First-principles data

With RPBE, we obtain for a (112)-oriented surface of W3Ta4Ti (Pmmm) (slab: large) an oxygen adsorption energy calculated with the RPBE functional of -2.412 eV.

Calculations on Be2Ca3Si4 (P-62m) with r2SCAN meta-GGA yield a volume of 19.4 A^3/atom.

Calculations on Ba2AuScO4 (P4/mmm) with r2SCAN meta-GGA yield a B0 of 97 GPa.

Calculations on ZnCu15La16Sb32 (I-42m) with r2SCAN meta-GGA yield a net spin moment of 0.00 μB per atom.

Calculations on InPd2Ho6 (Immm) with r2SCAN meta-GGA yield an average vacancy-set energy of 1.29 eV.

Calculations on a (112)-oriented surface of Mo3Ti (Immm) with the study of adsorption in HSE06+D4 (starting from r2SCAN's structures) yield a ΔE_ads of H (HSE06-D4) of -1.14 eV.

With r2SCAN meta-GGA, we obtain for PaAl3 (P63/mmc) a ρ of 6.67 g cm⁻³, a decomposition energy (negative if stable) of -12 meV per atom, a crystal binding energy relative to isolated atoms of 4.57 eV atom⁻¹ and a total density of states (TDOS) at EF of 0.94 per eV per atom.

Calculations on Mn4N3 (I4/mmm) with r2SCAN meta-GGA yield a maximum local moment m_max of 3.33 μ_B, a magnetic polarization J of 0.13 T, a magnitude of the spin polarisation P at the Fermi energy of 47 % and a magnetic energy difference ΔE = E_other − EFM (lowest-energy other order) of -198 meV per magnetic atom.

With r2SCAN meta-GGA, we obtain for Co13Fe2 (C2/m) an enthalpy of formation of -0.05 eV atom⁻¹.

With r2SCAN meta-GGA, we obtain for MnWP2 (P21/m) a maximum local moment m_max of 2.99 μ_B, a magnetic polarization J of 0.00 T, a magnitude of the spin polarisation P at the Fermi energy of 0.00 % and a magnetic energy difference ΔE = E_other − EFM (lowest-energy other order) of -89 meV per magnetic atom.

With HSE06 hybrid DFT, we obtain for Zn2Cd2TeSe3 (C2) a calculated bandgap of 1.78 eV.

With DFT (PBEsol), we obtain for Ti7VN8 (Fm-3m) a shear modulus of 201 GPa and a modulus of elasticity of 495 GPa.